First-principles data

| Compound | Space group | System | Functional | Result |
|---|---|---|---|---|
| Ba3SrMg8 | R3m, #160 | substitutional calcium impurity at the magnesium site (CaMg) (site 4 of 4), on 1 of 32 sublattice sites | PBEsol | density of states within about 0.4 eV of the Fermi energy 0.881 states/eV per atom |
| Y5Ir4Pd | P4/mmm | neutral Ir-on-Pd antisite, 40-atom cell, from the pure elements | r2SCAN | ΔE_f 0.12 eV |
| CdSnO3 (cadmium metastannate) | P21/m, #11 | (010) surface plane, film 11.4 angstroms in thickness | PBEsol | surface energy 1.13 J/m² |
| Mg2La | P63/mmc, #194 | substitutional lead impurity at the magnesium site (PbMg) (site 1 of 2), on 1 of 24 sublattice sites | r2SCAN | cell parameter a 6.229 angstrom; c-axis lattice parameter 10.11 angstrom; avg. dopant–NN distance (6 neighbors) 3.164 angstrom; change in average atomic volume -0.229 % |